Calculated properties

Q: What does GGA-PBEsol give for randomly placed S atoms on N sites in ZrN (zirconium nitride) (#225) (N-site fraction 6%, overall site fraction 2.9/100)?
A: The d_min(S–S) is 3.06 angstrom, the shortest S–N distance is 3.13 angstrom, the shortest S–Zr distance is 2.39 angstrom, the d_min(N–N) is 3.10 angstrom, the shortest N–Zr distance is 2.14 angstrom and the d_min(Zr–Zr) is 2.96 angstrom.